Computed values

Compound, Case, Theory, Remark, Result
amorphous Si3N4 with 4.3 NH2 and 4.3 NH per nm², "etch step (*N)2SiF2 + HF(g) + H2O(g) → (*N)SiF3 + *NH + H2O(g) (HF breaking the Si-N back bond, with H2O as the proton's relay; once the site has reacted with 1 HF), at the Si that starts bonded to F at 1.59, F at 1.61, N at 1.73 and N at 1.75 Å, whose 1.73 Å bond breaks, 1.16 nm² cell", HSE06-D3(BJ)//r2SCAN+rVV10 with a CCSD(T) cluster correction, "not checked against measurements; its edge-sharing tetrahedra may be unusually reactive; one patch of a glass that a learned potential made; one site of one small amorphous model; the surface is metastable, as it has a lower form", "reaction energy (from the separated reactants to the separated products) -0.14 eV; reaction energy (from the separated reactants to the adsorbed products, before desorption) -0.64 eV"
the reaction CO* → C* + O* on Al-terminated γ-TiAl(110), -, optB88-vdW//rev-vdW-DF2, not checked against measurements, reaction energy (each species adsorbed separately) -2.11 eV
amorphous SiO2 with 4.1 OH per nm², "reaction O-H* + Hf(NMe2)4 → O-Hf(NMe2)3* + HNMe2 (Hf(NMe2)4 = tetrakis(dimethylamido)hafnium) at a full inhibitor layer of butanoic acid (bound by nPrCOOH + OH* → C4H7O2* + H2O; 3.4 per nm²), less one molecule per cell,, 1.45 nm² cell", optB88-vdW//r2SCAN+rVV10, not checked against measurements; one patch of a glass that a learned potential made; the slab has a lower form, reaction energy (from the separated reactants to the adsorbed products) -3.15 eV; reaction energy (from the separated reactants to the separated products) -2.06 eV
clean Mo(110) surface, "reaction BuCCH → C6H9* + H* (by C-H scission; BuCCH = 1-hexyne), A = 1.12 nm² per cell", optB88-vdW//r2SCAN+rVV10, not checked against measurements, reaction energy (from the separated reactants to the adsorbed products) -4.14 eV